Calculated properties

formula & space group & functional & excess of the least direct gap over the band gap by DD-r2SCANH [eV] \\
\hline
cristobalite-type BPO4 & I-4 & DD-r²SCANH & 0.25 \\
K2LiVO4 & C2/m & DD-r²SCANH & 0.05 \\
TaNSe & P2₁3 & DD-r²SCANH with spin-orbit coupling & 0.72 \\
LiAlSi₄O₁₀ & P2 & DD-r²SCANH & 0.19 \\
Li2MgS2 & P63mc & DD-r²SCANH & 0.00 \\
NaLi₂NbO₄ & Pmn2₁ & DD-r²SCANH with spin-orbit coupling & 0.18 \\
KTlBr2 & P4/mmm & DD-r²SCANH with spin-orbit coupling & 0.00 \\
Sr₃Sc₂O₅Cl₂ & I4/mmm & DD-r²SCANH with spin-orbit coupling & 0.28 \\
ferroelectric Sn₂P₂S₆ & - & DD-r²SCANH with spin-orbit coupling & 0.16 \\
Mg(HSO₄)₂ & P2₁/c & DD-r²SCANH & 0.06 \\
Si₂O₃Br₂ & I2₁3 & DD-r²SCANH with spin-orbit coupling & 0.12 \\
LiMgH3 & R3c & DD-r²SCANH & 0.32 \\
3R-MoSe2 & R3m & DD-r²SCANH with spin-orbit coupling & 0.36 \\
Ca₃Ge₂O₄Te₃ & R3m & DD-r²SCANH with spin-orbit coupling & 0.02 \\
Y₃CHSe₂ & P6₃/mmc & DD-r²SCANH with spin-orbit coupling & 0.32 \\
NaLaS₂ & R3̄m & DD-r²SCANH with spin-orbit coupling & 0.45 \\
RbCa₂BrF₄ & P4mm & DD-r²SCANH with spin-orbit coupling & 0.05 \\
fluoborite (Mg₃(BO₃)F₃) & - & DD-r²SCANH & 0.00 \\
Sc₂(BO₃)F₃ & R32 & DD-r²SCANH & 0.00 \\
NiAs-type BaO & - & DD-r²SCANH with spin-orbit coupling & 0.00 \\
BeCO₃ & P4₂/mbc & DD-r²SCANH & 0.01 \\
InTcO₄ & I4₁/a & DD-r²SCANH with spin-orbit coupling & 0.14 \\
YBiCl₆ & P3̄ & DD-r²SCANH with spin-orbit coupling & 0.02 \\
B4O5F2 & Pna21 & DD-r²SCANH & 0.00 \\
NaInTe₂ & I4/mcm & DD-r²SCANH with spin-orbit coupling & 0.27 \\
BaTiS₃ & P6₃mc & DD-r²SCANH with spin-orbit coupling & 0.00 \\
demicheleite-(Cl) (BiSCl) & - & DD-r²SCANH with spin-orbit coupling & 0.09 \\
AlPO₄ & P2₁ & DD-r²SCANH & 0.02 \\
Mg₂NbN₃ & Cc & DD-r²SCANH with spin-orbit coupling & 0.22 \\
BeB₂O₄ & I4̄ & DD-r²SCANH & 0.21 \\
ZnMoN₂ & P6₃/mmc & DD-r²SCANH with spin-orbit coupling & 1.30 \\
La₂Be₂TiO₇ & C2/c & DD-r²SCANH with spin-orbit coupling & 0.00 \\